With Stillinger-Weber (force field), we obtain for CdTe (+4.5% shear deformation between [110] and [001]) an E_strained − E_unstrained of 3.854 meV/atom and a shear stress of 0.796 GPa. With GFN1-xTB (tight binding), we obtain for NaMo3Se3 in P6_3/m ((11-20)-plane biaxial strain: -1%) an E_strained − E_unstrained of 1.829 meV/atom and a mean in-plane normal stress in the tension-positive convention of -1.583 GPa. Calculations on Pd2Au3Cu2Si3 in P2/m (uniaxial strain ∥ [010]: +1.6%, transverse dimensions constant) with PBEsol yield an E_strained − E_unstrained of 2.165 meV/atom and an axial stress under uniaxial loading (tensile positive) of 2.926 GPa. With r2SCAN, we obtain for SiO2 in P6_222 (+3% uniaxial deformation along [0001]) an E_strained − E_unstrained of 4.070 meV/atom and an axial stress under uniaxial loading (tensile positive) of 3.395 GPa. Calculations on Pb4Ti2Sb2O13 in Imm2 (biaxially strained by +1.5% in the (100) plane, cell otherwise fixed) with PBE yield an E_strained − E_unstrained of 4.798 meV/atom and a mean in-plane normal stress in the tension-positive convention of 3.873 GPa. Calculations on H2MnFeO4 in Pmc2_1 (-0.5% uniaxial deformation along [010]) with PET-OMat-S (machine-learned potential) yield an E_strained − E_unstrained of 0.100 meV/atom and an axial stress under uniaxial loading (tensile positive) of -0.684 GPa. Calculations on Al2PAs in P-4m2 ((001)-plane biaxial strain: +1.2%) with PET-MAD-S 1.6 (machine-learned potential) yield an E_strained − E_unstrained of 2.280 meV/atom and a mean in-plane normal stress in the tension-positive convention of 1.353 GPa. With PET-MAD-S 1.6 (machine-learned potential), we obtain for a freestanding sheet of Hf2Te3S3 (under an in-plane biaxial strain of +2%) an E_strained − E_unstrained of 3.747 meV/atom and a mean in-plane stress (σ_xx + σ_yy)/2 (negative in compression) of 1.006 N/m. With MACE-MPA-0+D3(BJ) (machine-learned potential), we obtain for NaNbO3 in R3m (+1.6% uniaxial deformation along [0001]) an E_strained − E_unstrained of 1.508 meV/atom and an axial stress under uniaxial loading (tensile positive) of 2.354 GPa. Calculations on GeSi2O6 in C2 ((001)-plane biaxial strain: +0.75%) with rigid-ion Morse (force field) yield an E_strained − E_unstrained of 0.342 meV/atom and a mean in-plane normal stress in the tension-positive convention of 0.535 GPa. Calculations on WMoN2 in P3m1 (biaxially strained by -4.5% in the (0001) plane, cell otherwise fixed) with PET-OMat-S (machine-learned potential) yield an E_strained − E_unstrained of 125.9 meV/atom and a mean in-plane normal stress in the tension-positive convention of -48.21 GPa. Calculations on SnGe6Pb in Pm (+2% biaxial strain in the (100) plane) with MACE-MPA-0 (machine-learned potential) yield an E_strained − E_unstrained of 6.460 meV/atom and a mean in-plane normal stress in the tension-positive convention of 1.845 GPa.